{"formula": "dehydrated surface of amorphous SiO2 bearing strained, exposed Si centers and 1.4 free OH groups per square nanometer", "case": "reaction O-H* + AsH3 → O-AsH2* + H2, surface cell area 1.45 nm²", "xc": "r2SCAN+rVV10", "remark": "this method missed its lab check on barriers; one patch of a glass that a learned potential made; the slab has a lower form", "activation energy Ea referenced to the adsorbed state [eV]": 2.56, "transition-state level, with the zero of energy at the separated reactants [eV]": 2.15}
{"formula": "F/Si(100)-(2×1) with F-Si-Si-F dimers", "case": "etch step (*Si)2(*SiF)SiF + HF(g) → (*Si)2SiF2 + *SiHF (HF breaking the Si-Si dimer bond; doped with As; As in place of a subsurface Si, two bonds from the site), cell area 1.18 nm²", "xc": "RPBE//r2SCAN+rVV10", "remark": "r2SCAN+rVV10 missed its lab check on barriers; a state is metallic, and so sensitive to the k-mesh; for very heavy doping, and the dopant's effect is uncertain by about 0.1 eV", "forward barrier from the adsorbed state [eV]": 1.54, "transition-state energy minus the sum of the isolated reactant energies [eV]": 1.54, "backward activation energy Ea,b [eV]": 2.34}